Relaxed structures from a DFT study of interstitial In near the interface of amorphous HfO2 on amorphous InGaZn4O7

They can include metastable forms and reference structures, such as a clean host or a free molecule. Learned potentials proposed many of the starting structures, and made any amorphous part.

A periodic cell (Ga11Hf40In12O157Zn44, charge +1), relaxed in r2SCAN:
264
Lattice="11 0 0 0 11 0 0 0 26.5684" pbc="T T T"
O 4.392 8.612 0.125
O 10.953 7.13 0.554
O 2.939 6.492 0.655
In 1.544 2.526 0.809
O 6.774 8.976 0.92
O 9.721 9.518 0.868
Zn 0.158 10.81 1.028
Zn 7.331 7.116 1.116
O 6.182 5.535 1.341
Zn 5.935 1.81 1.42
O 1.313 4.478 1.438
Zn 2.845 8.386 1.401
O 1.855 9.98 1.492
O 5.192 10.998 1.511
In 7.995 10.528 1.571
Zn 4.432 6.047 1.926
O 10.915 1.605 1.977
Zn 3.342 0.074 2.098
Zn 10.175 7.967 2.152
O 7.853 1.474 2.256
O 2.669 1.88 2.454
Zn 5.544 9.205 2.509
Ga 9.353 2.389 2.697
O 5.507 3.168 2.714
O 8.939 4.154 2.662
Zn 6.967 4.375 2.705
O 8.438 7.289 2.768
O 4.272 7.83 2.853
Zn 1.489 5.2 3.166
O 3.473 5.444 3.571
O 0.153 6.552 3.608
O 7.053 10.024 3.578
Zn 1.023 1.862 3.685
In 3.755 3.233 3.732
O 10.293 9.234 3.863
O 4.026 10.592 3.958
In 9.097 5.748 4.076
Zn 5.779 0.304 4.391
O 10.02 1.894 4.442
O 1.739 3.562 4.396
Zn 8.249 8.77 4.413
Ga 3.607 7.104 4.502
O 2.212 8.429 4.528
O 7.138 4.891 4.65
Ga 0.432 8.011 4.704
Zn 10.165 10.98 4.692
O 1.334 0.358 5.116
O 4.957 2.083 5.125
Ga 2.778 10.09 5.134
Zn 6.312 3.395 5.453
O 8.342 7.267 5.607
O 10.11 4.996 5.819
O 4.989 7.318 5.788
Zn 1.12 4.729 5.862
Zn 9.634 3.092 5.967
Zn 6.682 6.222 6.04
O 8.906 10.383 6.051
O 2.367 6.199 6.167
O 5.984 10.857 6.375
O 0.089 7.995 6.508
O 7.861 2.383 6.602
Ga 1.234 1.364 6.683
Zn 5.35 9.017 6.826
Ga 7.689 0.465 6.896
Zn 4.666 1.318 6.877
O 0.508 3.027 6.87
O 5.313 4.525 6.899
O 3.342 9.576 6.856
Zn 4.085 6.032 7.119
In 9.528 6.63 7.267
Zn 10.195 9.6 7.354
Zn 1.889 7.663 7.496
O 2.846 1.207 7.59
O 0.019 0.382 7.678
O 7.712 5.587 7.811
In 7.182 3.563 8.334
O 6.3 8.269 8.359
O 5.478 2.153 8.475
Zn 4.412 3.854 8.517
Ga 2.735 10.392 8.494
Zn 0.534 3.927 8.592
O 7.631 0.176 8.698
O 10.735 5.625 8.695
O 9.442 8.399 8.735
O 3.484 6.947 8.767
O 1.426 9.068 8.767
O 2.581 4.183 9.041
Ga 0.195 0.847 9.442
In 6.784 6.435 9.523
Zn 5.789 0.552 9.592
Zn 2.561 2.294 9.595
O 4.272 10.244 9.621
Zn 4.638 8.302 9.684
O 5.676 4.687 9.827
In 7.757 9.307 9.82
O 1.955 0.436 9.902
O 0.446 2.573 9.95
O 8.499 3.115 9.853
In 0.001 8.93 10.329
Zn 8.276 1.307 10.449
In 2.704 5.825 10.437
O 9.992 10.9 10.361
Ga 10.304 5.884 10.453
O 8.475 6.083 10.822
O 0.772 6.989 10.895
O 6.268 7.987 10.895
O 3.821 2.087 11.053
O 6.987 10.95 11.123
In 5.741 3.074 11.459
Zn 8.438 4.163 11.545
O 9.114 8.79 11.499
O 3.723 7.342 11.579
In 3.315 10.952 11.589
O 10.475 4.542 11.71
Zn 10.744 2.611 11.813
O 1.474 9.826 11.976
O 2.333 4.729 12.22
Zn 2.075 8.064 12.289
Zn 9.419 10.589 12.288
O 9.104 1.57 12.361
Zn 2.657 2.716 12.504
Zn 8.304 7.325 12.49
Ga 5.205 7.98 12.568
O 4.77 9.779 12.6
O 0.978 1.808 13.049
Zn 6.42 10.821 12.99
Zn 0.534 5.425 13.138
O 5.059 4.016 13.309
O 6.559 7.005 13.392
O 3.748 0.945 13.481
O 8.195 4.098 13.508
O 9.578 6.629 13.837
O 1.41 7.108 13.772
Zn 1.002 10.86 13.763
O 6.545 1.631 13.886
Ga 8.294 2.279 13.928
Zn 3.419 4.982 13.859
Zn 6.501 5.077 13.926
O 10.184 9.95 13.944
O 7.167 9.576 14.311
Zn 10.718 8.095 14.371
O 2.87 3.128 14.481
O 4.502 8.117 14.624
Zn 4.08 10.252 14.613
O 10.897 4.248 14.655
Hf 4.77 2.213 14.777
O 2.2 9.701 14.876
Hf 1.029 2.633 15.068
O 9.377 1.551 15.24
Hf 9.234 5.237 15.319
Hf 2.58 7.699 15.439
Hf 6.512 7.827 15.527
Hf 8.749 10.272 15.45
O 3.009 5.729 15.572
O 7.223 5.868 15.593
O 0.959 0.785 15.66
O 4.727 0.643 16.064
O 5.005 3.732 16.143
O 8.472 8.292 16.12
O 8.142 3.724 16.201
O 0.641 7.918 16.157
O 7.531 0.459 16.555
O 10.237 9.942 16.735
O 1.781 3.263 16.858
Hf 1.313 10.22 16.919
O 5.371 6.572 17.015
O 5.859 9.093 16.997
O 9.772 5.972 17.082
O 2.928 8.752 17.175
Hf 8.721 2.067 17.253
Hf 3.322 4.603 17.252
Hf 6.572 4.71 17.385
Hf 10.139 7.938 17.533
Hf 5.837 0.052 17.691
O 1.925 0.644 18.139
O 10.219 3.478 18.072
Hf 4.479 7.906 18.207
O 10.143 0.999 18.327
O 7.231 2.876 18.348
O 2.968 6.248 18.417
Hf 0.879 2.256 18.545
O 4.886 4.31 18.569
O 7.675 5.817 18.738
O 0.454 9.238 18.681
O 8.77 8.637 18.938
O 7.475 0.285 19.023
O 4.727 9.868 18.997
O 5.09 1.493 19.226
O 2.304 3.809 19.219
Hf 9.559 5.087 19.184
O 0.163 6.648 19.207
Hf 9.315 10.59 19.597
O 5.606 7.388 19.855
Hf 4.183 3.246 20.133
Hf 1.778 5.657 20.132
Hf 7.192 1.995 20.332
Hf 7.645 7.649 20.293
O 8.626 3.623 20.407
O 0.599 2.002 20.539
Hf 1.116 8.864 20.485
O 2.407 10.37 20.643
Hf 4.371 10.988 20.587
O 2.678 7.54 20.736
O 10.908 4.644 20.786
O 8.954 1.116 20.871
O 8.94 6.368 20.965
O 5.894 3.419 21.139
O 10.843 10.37 21.059
O 3.344 1.697 21.201
O 3.511 4.938 21.266
O 8.321 9.505 21.294
O 6.162 0.525 21.466
Hf 9.978 2.741 21.598
Hf 4.679 7.354 21.705
Hf 1.585 0.802 21.895
O 4.731 9.426 21.883
O 10.946 7.938 22.051
O 6.71 7.944 22.167
O 1.369 5.865 22.366
Hf 10.173 5.885 22.501
O 7.847 2.535 22.704
O 5.721 5.871 22.685
Hf 6.625 9.995 22.691
O 1.638 3.091 22.887
Hf 9.915 9.867 22.88
O 10.817 1.114 23.008
Hf 6.508 4.056 23.006
O 1.521 9.693 22.998
O 10.26 3.926 23.249
Hf 2.846 4.537 23.177
O 3.58 7.362 23.399
O 8.25 5.469 23.482
Hf 1.54 7.663 23.459
O 4.584 3.453 23.637
O 8.284 10.871 23.566
O 2.483 0.9 23.767
O 8.845 8.25 23.784
Hf 7.101 7.073 24.12
O 5.706 0.62 24.275
Hf 0.441 2.474 24.53
O 10.95 6.72 24.497
O 6.077 8.902 24.501
Hf 7.741 1.489 24.647
O 2.442 5.685 24.834
O 10.748 9.711 24.79
Hf 4.072 1.851 24.877
Zn 9.078 4.157 24.945
O 7.129 3.55 25.003
Hf 1.831 10.416 24.996
O 9.501 2.1 25.185
O 5.596 6.118 25.291
O 2.114 8.405 25.291
O 2.351 2.958 25.481
Hf 3.904 7.158 25.466
Hf 9.842 8.107 25.653
O 3.641 0.026 25.833
O 10.931 4.135 25.756
O 8.183 7.003 25.928
O 0.835 0.902 26.032
Hf 5.556 10.183 26.065
O 7.273 0.39 26.318
Zn 5.875 4.399 26.286
Hf 1.072 5.66 26.383
O 5.012 2.643 26.457

A periodic cell (Ga11Hf40In12O157Zn44, charge +1), relaxed in r2SCAN:
264
Lattice="11 0 0 0 11 0 0 0 26.5684" pbc="T T T"
O 4.387 8.593 0.129
O 10.947 7.113 0.563
O 2.944 6.456 0.653
In 1.52 2.51 0.831
O 6.765 8.952 0.918
O 9.706 9.496 0.88
Zn 0.139 10.791 1.04
Zn 7.339 7.095 1.118
O 6.173 5.539 1.329
Zn 5.907 1.778 1.431
Zn 2.853 8.352 1.446
O 1.86 9.958 1.411
O 1.296 4.463 1.458
O 5.182 10.96 1.537
In 7.975 10.501 1.588
O 10.882 1.576 1.998
Zn 4.424 6.013 1.969
Zn 3.323 0.039 2.115
Zn 10.168 7.931 2.179
O 7.814 1.437 2.294
O 2.644 1.844 2.463
Zn 5.534 9.118 2.512
O 5.423 3.215 2.601
Ga 9.317 2.356 2.736
O 8.907 4.119 2.664
Zn 6.934 4.352 2.7
O 8.425 7.255 2.774
O 4.221 7.792 2.879
Zn 1.481 5.16 3.202
O 3.459 5.397 3.594
O 0.126 6.488 3.649
O 7.034 9.955 3.585
Zn 0.996 1.826 3.698
In 3.746 3.201 3.735
O 10.281 9.158 3.883
O 3.959 10.588 3.988
In 9.053 5.709 4.099
Zn 5.752 0.222 4.365
O 1.726 3.506 4.423
Zn 8.219 8.703 4.446
O 9.973 1.856 4.478
O 7.109 4.863 4.634
Ga 3.599 7.015 4.613
O 2.189 8.353 4.564
Zn 10.157 10.923 4.678
Ga 0.409 7.94 4.758
O 5.04 2.043 5.03
O 1.249 0.277 5.104
Ga 2.73 10.027 5.156
Zn 6.396 3.333 5.466
O 8.299 7.203 5.638
O 5.039 7.344 5.725
O 10.045 4.953 5.844
Zn 1.047 4.689 5.875
Zn 9.564 3.059 6.033
Zn 6.543 6.145 6.071
O 8.909 10.322 6.051
O 2.38 6.099 6.185
O 5.96 10.812 6.391
Ga 1.155 1.337 6.646
O 0.105 7.939 6.573
O 7.809 2.34 6.681
Ga 7.668 0.428 6.808
Zn 4.67 1.343 6.771
Zn 5.328 8.926 6.805
O 0.459 2.999 6.891
O 5.306 4.439 6.858
O 3.297 9.465 6.869
In 9.456 6.578 7.296
O 2.839 1.11 7.376
Zn 3.717 5.36 7.422
Zn 10.232 9.572 7.37
Zn 1.991 7.714 7.506
O 10.978 0.39 7.733
O 7.551 5.632 7.899
In 6.519 3.729 8.428
O 6.294 8.413 8.436
Ga 2.768 10.438 8.449
O 5.221 2.014 8.544
O 7.757 0.255 8.668
Zn 0.621 3.881 8.661
O 10.665 5.554 8.687
O 3.46 6.944 8.727
O 9.415 8.415 8.764
O 1.415 9.198 8.801
O 2.563 4.194 8.866
Zn 3.325 2.423 9.194
Zn 8.95 1.69 9.258
Zn 5.832 0.443 9.47
Ga 0.426 0.812 9.496
In 6.747 6.545 9.585
O 4.256 10.245 9.627
Zn 4.585 8.306 9.691
O 2.181 0.762 9.81
O 10.734 2.496 9.769
In 7.763 9.37 9.846
O 7.989 3.233 9.873
O 5.316 4.987 10.015
In 10.944 8.965 10.33
In 3.123 5.639 10.374
Ga 10.308 5.94 10.417
O 10.123 10.951 10.406
O 8.473 6.202 10.84
O 0.615 7.105 10.985
O 6.254 8.073 10.954
O 3.796 2.303 11.102
O 6.871 10.999 11.157
In 3.371 0.069 11.545
Zn 5.174 3.666 11.479
O 3.74 7.341 11.549
O 9.022 8.931 11.532
In 7.033 2.046 11.635
Zn 8.413 4.387 11.588
O 10.447 4.55 11.655
Zn 10.564 2.6 11.79
O 1.571 9.902 11.915
O 2.332 4.777 12.151
Zn 2.054 8.059 12.161
Zn 9.378 10.734 12.256
Zn 2.482 2.756 12.423
O 8.943 1.653 12.54
Zn 8.286 7.447 12.523
Ga 5.17 7.975 12.598
O 4.713 9.777 12.643
O 0.851 1.824 12.985
Zn 0.52 5.478 13.056
Zn 6.371 10.696 13.094
O 4.981 4.104 13.384
O 6.56 7.015 13.409
O 3.742 0.964 13.456
O 8.166 4.175 13.516
O 1.447 7.13 13.724
Zn 1.038 10.844 13.693
O 9.571 6.685 13.837
O 6.573 1.667 13.941
Zn 3.286 4.984 13.874
Zn 6.466 5.113 13.939
O 10.192 9.98 13.898
Ga 8.291 2.445 14.31
Zn 10.775 8.123 14.332
O 7.207 9.524 14.322
O 2.756 3.112 14.426
O 10.864 4.291 14.591
O 4.515 8.08 14.627
Zn 4.022 10.283 14.597
Hf 4.695 2.266 14.727
O 2.191 9.658 14.847
Hf 0.904 2.6 15.057
Hf 9.232 5.284 15.287
O 9.598 1.618 15.353
Hf 2.586 7.689 15.418
Hf 8.808 10.238 15.436
Hf 6.514 7.816 15.541
O 1.079 0.739 15.595
O 2.948 5.714 15.596
O 7.222 5.85 15.63
O 4.727 0.671 16.028
O 8.117 3.596 16.058
O 0.643 7.871 16.144
O 8.498 8.285 16.123
O 4.935 3.726 16.158
O 7.557 0.494 16.433
O 10.285 9.925 16.714
O 1.7 3.264 16.828
Hf 1.349 10.223 16.914
O 5.363 6.604 17.011
O 5.881 9.123 16.978
O 9.744 5.943 17.087
O 2.937 8.767 17.158
Hf 8.735 2.015 17.347
Hf 3.27 4.588 17.255
Hf 6.544 4.718 17.394
Hf 10.167 7.918 17.537
Hf 5.856 0.085 17.625
O 1.957 0.661 18.124
O 10.182 3.452 18.109
Hf 4.476 7.926 18.203
O 10.212 0.959 18.327
O 7.267 2.987 18.354
O 2.959 6.259 18.414
Hf 0.89 2.256 18.543
O 4.873 4.348 18.566
O 7.653 5.84 18.737
O 0.467 9.232 18.691
O 7.577 0.44 18.885
O 8.768 8.662 18.917
O 4.756 9.911 18.955
O 5.128 1.525 19.203
O 2.306 3.814 19.191
Hf 9.535 5.092 19.192
O 0.147 6.637 19.181
Hf 9.341 10.588 19.613
O 5.603 7.426 19.85
Hf 4.192 3.263 20.127
Hf 1.775 5.666 20.124
Hf 7.204 2.038 20.343
Hf 7.647 7.674 20.286
O 0.623 2.014 20.544
O 8.62 3.653 20.452
Hf 1.134 8.883 20.5
Hf 4.389 0.009 20.556
O 2.423 10.387 20.638
O 2.685 7.549 20.725
O 10.91 4.651 20.779
O 8.966 1.14 20.853
O 8.945 6.392 20.954
O 5.891 3.443 21.139
O 10.855 10.387 21.068
O 3.365 1.706 21.197
O 3.496 4.934 21.249
O 8.325 9.528 21.269
O 6.197 0.518 21.408
Hf 10.004 2.749 21.603
Hf 4.684 7.383 21.708
Hf 1.601 0.808 21.906
O 4.728 9.457 21.874
O 10.95 7.949 22.049
O 6.714 7.976 22.164
O 1.367 5.873 22.356
Hf 10.168 5.893 22.502
O 7.816 2.528 22.699
O 5.729 5.888 22.652
Hf 6.617 10.024 22.702
O 1.649 3.095 22.898
Hf 9.925 9.871 22.896
O 10.821 1.127 22.999
Hf 6.514 4.075 23.015
O 1.529 9.693 23.005
O 10.262 3.934 23.249
Hf 2.85 4.55 23.17
O 3.578 7.347 23.396
O 8.25 5.479 23.469
Hf 1.538 7.661 23.467
O 4.587 3.466 23.638
O 8.291 10.882 23.562
O 2.456 0.903 23.79
O 8.848 8.261 23.783
Hf 7.101 7.084 24.114
O 5.714 0.602 24.234
Hf 0.456 2.46 24.541
O 10.942 6.718 24.492
O 6.075 8.902 24.5
Hf 7.732 1.492 24.659
O 2.428 5.676 24.831
O 10.753 9.707 24.799
Hf 4.074 1.851 24.867
Zn 9.093 4.154 24.947
O 7.152 3.564 25.004
Hf 1.84 10.404 25.031
O 9.505 2.089 25.169
O 5.597 6.103 25.262
O 2.116 8.389 25.293
O 2.364 2.938 25.511
Hf 3.901 7.136 25.477
Hf 9.842 8.1 25.664
O 3.66 0.02 25.822
O 10.942 4.119 25.759
O 8.181 7 25.919
O 0.826 0.893 26.045
Hf 5.553 10.163 26.076
O 7.266 0.374 26.32
Zn 5.885 4.389 26.298
O 5.064 2.604 26.413
Hf 1.077 5.645 26.405

A periodic cell (Ga11Hf40In12O157Zn44, charge +1), relaxed in r2SCAN:
264
Lattice="11 0 0 0 11 0 0 0 26.5684" pbc="T T T"
O 4.384 8.608 0.14
O 10.952 7.108 0.534
O 2.959 6.454 0.657
O 9.715 9.49 0.848
In 1.506 2.483 0.861
O 6.773 8.954 0.902
Zn 0.164 10.764 1.05
Zn 7.342 7.092 1.099
O 6.183 5.533 1.322
Zn 5.913 1.778 1.423
O 1.299 4.447 1.474
Zn 2.868 8.341 1.472
O 1.865 9.939 1.484
O 5.182 10.961 1.536
In 7.987 10.497 1.571
O 10.881 1.547 2.015
Zn 4.432 5.994 1.972
Zn 3.334 0.026 2.147
Zn 10.181 7.915 2.155
O 7.811 1.42 2.305
O 2.645 1.823 2.487
Zn 5.546 9.105 2.502
O 5.417 3.213 2.591
O 8.919 4.094 2.641
Zn 6.943 4.335 2.685
O 8.44 7.232 2.747
Ga 9.319 2.33 2.752
O 4.248 7.769 2.886
Zn 1.485 5.137 3.221
O 3.464 5.379 3.605
O 0.136 6.481 3.619
O 7.054 9.936 3.574
Zn 0.998 1.8 3.72
In 3.753 3.184 3.746
O 10.287 9.143 3.867
O 3.991 10.547 4.004
In 9.079 5.678 4.074
Zn 5.784 0.22 4.352
O 1.736 3.486 4.435
Zn 8.228 8.656 4.403
O 9.971 1.826 4.492
O 7.134 4.822 4.619
Ga 3.635 6.98 4.627
O 2.21 8.299 4.573
Ga 0.415 7.925 4.736
Zn 10.15 10.89 4.702
O 5.046 2.016 5.028
O 1.257 0.231 5.094
Ga 2.743 9.985 5.151
Zn 6.387 3.317 5.465
O 8.342 7.169 5.598
O 5.095 7.324 5.698
O 10.098 4.915 5.805
Zn 1.1 4.657 5.913
Zn 9.572 3.039 6.048
Zn 6.575 6.098 6.056
O 8.939 10.288 6.101
O 2.449 6.043 6.279
O 5.995 10.809 6.377
Ga 1.164 1.286 6.641
O 0.14 7.897 6.556
O 7.811 2.311 6.704
Zn 5.409 8.937 6.688
Ga 7.701 0.4 6.847
Zn 4.679 1.319 6.777
O 0.474 2.948 6.891
O 5.311 4.401 6.869
O 3.313 9.401 6.861
In 9.511 6.527 7.252
O 2.847 1.06 7.358
Zn 10.276 9.508 7.41
Zn 2.028 7.684 7.484
Zn 3.74 5.268 7.599
O 0.02 0.32 7.734
O 7.644 5.523 7.791
O 6.394 8.349 8.306
In 6.577 3.61 8.396
Ga 2.772 10.408 8.422
O 5.197 1.958 8.564
O 7.742 0.184 8.715
Zn 0.596 3.768 8.673
O 10.649 5.444 8.665
O 9.487 8.313 8.783
O 1.435 9.15 8.818
O 3.424 6.92 8.877
O 2.522 4.179 8.98
Zn 3.346 2.416 9.263
In 6.793 6.414 9.444
Zn 4.681 8.315 9.413
Zn 5.849 0.413 9.516
Ga 0.42 0.726 9.503
Zn 8.924 1.568 9.453
O 4.275 10.215 9.557
O 2.184 0.722 9.808
O 10.735 2.406 9.802
In 7.824 9.267 9.797
O 7.951 3.121 9.94
O 5.477 4.834 9.874
Ga 10.233 5.827 10.382
In 0.059 8.865 10.44
O 10.106 10.848 10.396
In 2.572 5.785 10.468
O 8.426 6.141 10.822
O 6.166 7.908 10.76
O 0.671 6.901 10.908
O 3.801 2.209 11.183
O 6.773 10.816 11.237
Zn 5.163 3.705 11.404
In 3.344 0.014 11.518
O 9.027 8.823 11.521
Zn 8.318 4.278 11.562
O 10.328 4.486 11.663
In 6.885 1.886 11.817
Zn 10.537 2.562 11.811
O 1.523 9.833 11.928
O 3.704 6.635 12.099
O 2.028 4.63 12.176
Zn 9.264 10.668 12.225
Ga 5.219 7.639 12.318
O 4.307 9.242 12.303
Zn 2.418 2.744 12.376
O 8.911 1.604 12.541
Zn 8.319 7.335 12.529
Zn 2.495 8.278 12.585
O 0.832 1.739 12.974
Zn 5.898 10.371 13.013
Zn 0.409 5.508 13.081
O 4.951 4.105 13.318
O 4.302 0.563 13.426
O 6.541 7 13.407
O 8.18 4.231 13.527
Zn 3.321 5.186 13.593
Zn 0.942 10.812 13.714
O 9.633 6.683 13.834
O 1.443 7.187 13.777
O 10.104 9.977 13.882
Zn 6.436 5.052 13.993
O 6.643 1.873 14.058
Ga 8.365 2.513 14.312
O 2.838 2.845 14.336
Zn 10.795 8.169 14.344
O 7.035 9.57 14.307
O 10.856 4.284 14.639
Hf 4.765 2.284 14.751
O 4.43 8.234 14.886
O 2.12 9.622 14.873
Hf 0.938 2.588 15.024
Zn 3.983 10.246 14.962
Hf 9.232 5.308 15.321
O 9.638 1.698 15.372
O 2.984 5.657 15.447
Hf 8.693 10.243 15.392
Hf 6.417 7.838 15.539
O 1.061 0.736 15.593
O 7.205 5.887 15.626
Hf 2.527 7.627 15.567
O 4.694 0.745 16.138
O 8.155 3.674 16.118
O 5.02 3.762 16.119
O 8.43 8.31 16.076
O 0.596 7.89 16.216
O 7.553 0.546 16.439
O 10.199 9.957 16.659
O 1.751 3.271 16.774
Hf 1.266 10.259 16.942
O 5.343 6.626 17.033
O 5.896 9.158 17.03
O 9.72 5.995 17.122
Hf 3.304 4.606 17.17
O 2.874 8.864 17.249
Hf 8.753 2.052 17.351
Hf 6.566 4.759 17.41
Hf 10.056 7.989 17.525
Hf 5.883 0.133 17.677
O 1.944 0.692 18.117
O 10.21 3.501 18.132
O 2.898 6.292 18.238
Hf 4.468 7.994 18.213
O 10.235 0.999 18.31
O 7.29 3.032 18.381
Hf 0.912 2.307 18.529
O 4.865 4.364 18.533
O 0.283 9.358 18.724
O 7.651 5.893 18.771
O 7.61 0.494 18.895
O 8.669 8.725 18.892
O 4.781 9.948 18.985
O 5.14 1.555 19.218
O 2.319 3.853 19.152
Hf 9.539 5.134 19.21
O 0.168 6.753 19.218
Hf 9.379 10.613 19.602
O 5.591 7.449 19.84
Hf 4.194 3.29 20.106
Hf 1.79 5.709 20.061
Hf 7.633 7.697 20.284
Hf 7.224 2.072 20.371
O 0.665 2.045 20.535
O 8.638 3.703 20.477
Hf 1.11 8.873 20.456
Hf 4.381 0.036 20.571
O 2.729 7.587 20.588
O 2.415 10.383 20.584
O 10.948 4.687 20.747
O 9.006 1.176 20.846
O 8.973 6.445 20.947
O 5.886 3.482 21.127
O 10.89 10.419 21.086
O 3.355 1.728 21.194
O 3.511 5 21.189
O 8.362 9.551 21.273
O 6.207 0.53 21.402
Hf 10.052 2.777 21.583
Hf 4.673 7.422 21.692
Hf 1.602 0.785 21.882
O 4.7 9.491 21.898
O 10.953 8.019 22.05
O 6.699 8.02 22.15
O 1.379 5.96 22.311
Hf 10.188 5.919 22.49
O 5.72 5.922 22.634
O 7.778 2.533 22.682
Hf 6.592 10.061 22.725
O 1.685 3.222 22.945
Hf 9.882 9.899 22.864
O 10.839 1.176 22.972
Hf 6.521 4.108 23.005
O 1.647 9.725 22.992
Hf 2.897 4.667 23.135
O 10.269 3.968 23.224
O 8.242 5.505 23.439
O 3.543 7.311 23.366
Hf 1.513 7.716 23.481
O 4.592 3.511 23.641
O 8.277 10.909 23.567
O 2.402 0.988 23.794
O 8.82 8.292 23.779
Hf 7.092 7.101 24.098
O 5.708 0.606 24.22
Hf 0.502 2.479 24.528
O 10.923 6.727 24.458
O 6.04 8.905 24.501
Hf 7.73 1.527 24.66
O 10.791 9.67 24.729
O 2.423 5.689 24.845
Hf 4.064 1.897 24.861
Zn 9.114 4.169 24.925
O 7.173 3.599 24.991
Hf 1.853 10.432 25.007
O 9.52 2.104 25.124
O 5.589 6.117 25.249
O 2.136 8.416 25.297
Hf 3.894 7.157 25.477
O 2.378 2.93 25.584
Hf 9.838 8.103 25.642
O 10.952 4.123 25.747
O 3.659 0.042 25.797
O 8.181 6.997 25.898
O 0.815 0.877 26.045
Hf 5.546 10.18 26.074
O 7.263 0.391 26.316
Zn 5.897 4.407 26.282
O 5.106 2.606 26.389
Hf 1.091 5.625 26.423
